First-principles data

one platinum atom incorporated on the aluminum sublattice of RuAl at 4.2 Å below the Al/Ru-terminated (110) face / BEEF-vdW on rescaled rev-vdW-DF2 geometries (remark: the same calculation in rev-vdW-DF2 missed its lab check on pure metals) / Pt_Al defect formation energy with chemical potentials from solid Pt and solid Al 1.81 eV